Q: What does DD-r²SCAN give for the C_N-V_Al associate in aluminum nitride (AlN) (total magnetization (μB): 0 for q = 0, 1 for q = -1, metastable minimum for q = -1) (remark: it has rearranged away from the named sites; one charge is never the lowest (negative U); the same atoms are lower as another defect; such values missed their lab check)?
A: The relaxation energy in charge state 0, from the equilibrium geometry of charge state -1 is 1.02 eV, the Huang–Rhys S of the final charge state 0 after a vertical transition at the geometry of charge state -1 is 13, the accepting-mode phonon energy ħΩ for charge state 0, along the 0/-1 configuration coordinate is 76 meV, the relaxation energy in charge state -1, from the equilibrium geometry of charge state 0 is 0.98 eV, the Huang–Rhys S of the final charge state -1 after a vertical transition at the geometry of charge state 0 is 13 and the accepting-mode phonon energy ħΩ for charge state -1, along the 0/-1 configuration coordinate is 72 meV.

Task: estimate the harmonic transition-state theory on optB88-vdW//rev-vdW-DF2 result for the reaction Ni(Me-amd)2* → Ni(Me-amd)* + Me-amd* on Al/Ni-terminated NiAl(110) precovered with 5.5 C2H5 per nm² (1.64 nm² cell, Me-amd: N,N'-dimethylacetamidinate) (remark: the same calculation in rev-vdW-DF2 missed its lab check on clean surfaces' barriers; the barrier may be far too high, as the path may not begin at the reactant's lowest pose; counts from the reactant's rearranged layer; the top may be too high, as its layer is in a higher form than the reactant's; the search may have missed a lower arrangement of the layer; the barrier may be far too high, as the top wasn't joined to the reactant; getting through the layer probably has a higher barrier; no saddle, as the path falls straight to the products; may be too fast, as any rise to the separated fragments isn't counted).
Answer: common logarithm of the reaction probability per surface collision from the gas phase at 300 °C, layer blocking not included -12.3

Task: estimate the rev-vdW-DF2 result for an adatom of carbon on the (100)-oriented tungsten surface (1.2 C/nm², most stable site).
Answer: Δz of C from the topmost clean-surface atoms (positive outward) 0.60 Å, d_min(C–W) 2.17 Å and C Bader charge -1.37 e

Q: What does RPBE on rescaled rev-vdW-DF2 geometries give for sub-surface interstitial B below Ni(100) in its ferromagnetic state (B coverage of 1.8 atoms/nm², most favorable site 2.15 to 4.3 Å beneath the surface) (remark: the same calculation in rev-vdW-DF2 missed its lab check on pure metals)?
A: The energy of absorption per B atom from BH₃ gas with release of 3/2 H₂ gas (negative if exothermic) is -0.73 eV and the ΔE relative to on-surface B is 0.77 eV.

Q: What does r²SCAN+rVV10 give for the etch step NF3(g) → 2 F (each on 1 Al) + NF (on 2 Al and 2 O), with the surface's Al-O formed, and Al-O parted (NF3 breaking its N-F bond) on bare amorphous Al2O3 (1.11 nm² cell) (remark: one patch of a glass that a learned potential made; charges from the smooth valence density)?
A: The total Bader charge of the gas-derived atoms at the transition state is -0.04 e and the total Bader charge of the gas-derived atoms in the adsorbed product state is -1.42 e.

Task: estimate the PBEsol ΔSCF on r²SCAN+rVV10 geometries result for an O atom (in C5H7O2; bonded to C, and to In of the surface; one of 2 alike) of reacted acetylacetone (enol) (split into C5H7O2 (on In) and H (on O)) on hydroxylated bixbyite In₂O₃(111) substrate with 3.4 × 10¹⁴ bridging OH groups/cm² (adsorbed at an areal density of 0.56/nm²) (remark: other products may be lower).
Answer: O 1s core ionization energy (relative to the vacuum level of the surface with no adsorbate, calibrated using one experimental peak) 535.91 eV and EB(O 1s) − EB(substrate O 1s) 1.86 eV

Q: What does G0W0@ωB97X-D3(BJ)//ωB97X-D3(BJ) give for gaseous HOCl (name: hypochlorous acid) (remark: not checked against measurements)?
A: The binding energy of occupied level 6 counted down from the HOMO, degenerate levels counted once is 25.5 eV and the binding energy of occupied level 7 counted down from the HOMO, degenerate levels counted once is 33.5 eV.

Task: estimate the GGA-PBEsol result for an ordered alloy with Be on 1 of 16 Ge sites in germanium (Ge) (space group #227) (electrically neutral F4̄3m cell of Ge₁₅Be, shear loading along [112̄] on (111), fully relaxed apart from the imposed shear) (remark: not checked against measurements; earlier instabilities weren't tested).
Answer: τ_ideal (true shear stress, first peak) 4.79 GPa, critical engineering shear strain at the stress peak 33.4 % and change in ideal shear strength relative to the pure host 1.2 %

Q: What does r²SCAN give for substitutional N on an O site near the amorphous SiO₂/amorphous InGaZnO₄ interface (site in the amorphous InGaZnO₄ film, 2.5 Å off interface 1, bonds to 1 gallium, 1 indium and 1 zinc) (remark: one site in one model; a nearby site is lower; a lower state of another sort isn't counted; includes a wider rearrangement of the stack; not converged with the cell's size; an unsure charge correction; its depth differs with its charge; the same calculation in HSE06 missed its lab check)?
A: The Hubbard U of the defect level, U_eff, with q = +4 as the middle charge state is -0.09 eV.

Q: What does PBEsol on HSE06 geometries give for a Be_Si center in 4H-silicon carbide (space group #186) (4H polytype, charge 0, spin 1, on the hexagonal site of Si, about Cs symmetry, nucleus: Si with 4 C at 1.87 to 1.89 Å, 1.87 Å from the atom with the most spin, mean of 2 alike)?
A: The spin-up minus spin-down electron count in the atom's Voronoi cell is 0.004 electrons.

Task: estimate the r²SCAN on HSE06 geometries result for Zr on Ga's site in zinc-blende GaAs (space group F-43m) (charge 0, spin 1/2, about D2 symmetry, nucleus: Ga with 4 As at 2.44 to 2.46 Å, 4.05 Å from the atom with the most spin, mean of 4 alike) (remark: another electronic state than HSE06's).
Answer: spin-up minus spin-down electron count in the atom's Voronoi cell 0.001 electrons

Task: estimate the harmonic transition-state theory on RPBE//rev-vdW-DF2 result for the reaction MoO2Br2* → MoOBr2* + O* on Mo(321) precovered with 12.6 NH per nm² (1.11 nm² cell) (remark: it may split as it lands; a ligand has nearly left the adsorbed molecule; the barrier may be far too high, as the top wasn't joined to the reactant; no saddle, as the path falls straight to the products; may be too fast, as any rise to the separated fragments isn't counted).
Answer: log10 of the forward rate constant in s⁻¹ at 200 °C 7.2, log10 of the forward rate constant in s⁻¹ at 300 °C 8.1 and log10 of the forward rate constant in s⁻¹ at 400 °C 8.7